Computed values

rutile VO2 (P42/mnm), (110) surface, 12.8 Å film by HSE06 hybrid DFT → largest local magnetic moment (spin contribution) 0.899 μ_B
monoclinic Ag2Cr2SiS6(010) slab (C2/m, No. 12), 10.2 Å thick film by r2SCAN meta-GGA (remark: not the ground state) → largest local magnetic moment (spin contribution) 2.858 μ_B
orthorhombic EuFeO3(100) slab (Pnma, No. 62), 8.0 Å thick film by HSE06 hybrid DFT (remark: not the ground state) → largest local magnetic moment (spin contribution) 6.089 μ_B
rhombohedral Ti3CoS6 (R-3, No. 148), neutral missing Ti atom (site 1 of 2), cell size N_atoms = 30 by r2SCAN+rVV10 → largest local magnetic moment (spin contribution) 1.728 μ_B